According to DFT (PBEsol), ordered Hg0.5Zn0.5S0.5Se0.5 [#8] has a directionally averaged hole effective mass (harmonic mean) of 0.115 m₀.

According to HISS, MgNi2Ga [#123] (remark: doubtful: it relaxed to a cell whose proportions differ from the given one's by over 8%) has a mean atomic volume of 12 Å3/atom.

At the DFT (PBEsol) level, AgSn [#51] shows a calculated density of 8.901 g/cm³, an average nearest-neighbor distance ⟨d_NN⟩ of 2.971 Å, a unit cell dimension a of 5.126 Å, a cell parameter along the b axis of 3.207 Å, a c-axis length of 5.143 Å and an average distance from the Sn site to its 12 nearest neighbors of 3.118 Å.

According to BEEF-vdW, YNi3Zn2 [#191] (using the YNi3Cu2 cell parameters) has a magnetic moment per atom of 0.0 Bohr magnetons per atom.

According to hybrid DFT (HSE06), ZrMo3CN3 [P3m1] has a DOS within ~0.2 eV of E_F of 0.304 states/eV per atom.

At the DFT (r2SCAN) level, MgLaAuGe2 [I-4m2] (remark: doubtful) shows an unscreened plasma frequency along c of 4.237 eV.

At the DFT (r2SCAN) level, rocksalt yttrium nitride (+1.5% equibiaxial strain in (001)) (remark: without LO-TO splitting) shows a highest-frequency Γ mode without LO–TO splitting of 243 cm⁻¹.

At the DFT (r2SCAN) level, GaO (gallium monoxide) [#44] (-0.5% axial strain in the [010] direction) shows a mean atomic volume of 15 Å3/atom.

At the DFT (PBEsol) level, NaNiO2 (sodium nickel oxide) [#14] (under +1.5% shear between [100] and [010]) shows a softest optical mode frequency at q = 0 (negative if unstable) of 137.9 cm⁻¹.

According to r2SCAN+SOC, Mn2Ge [#194] has a DOS within ~0.2 eV of E_F of 0.499 states/eV per atom, a maximum spin magnetic moment on a single atom of 3.406 μB and a largest magnitude of the atomic orbital moment μ_L of 0.014 μB.

At the AM05 level, SrCaNI [#166] shows a m_e* of 0.52 m₀.

According to DFT (PBEsol), Sr2PdLiN [P4/mmm] has a softest optical mode frequency at q = 0 (negative if unstable) of 49.81 cm⁻¹.

According to DFT (r2SCAN), HfTi2GeO8 [#44] has a mean atomic volume of 11 Å3/atom.

According to MS0, NaSbSe2 [#166] (-1.5% equibiaxial strain in (11-20)) has a calculated minimum direct energy gap of 1.058 eV. In experiments on unstrained NaSbSe2 (Fm-3m), the band gap is 1.3 eV (298 K, approximate).

According to DFT (r2SCAN), HfMoSi2C4 [#156] (+2% equibiaxial strain in (0001)) (remark: without LO-TO splitting) has a highest-frequency Γ mode without LO–TO splitting of 882 cm⁻¹.

According to HISS, ordered Sr0.5Ca0.5Sb2 [#2] (-0.5% equibiaxial strain in (001)) has a mean atomic volume of 31 Å3/atom.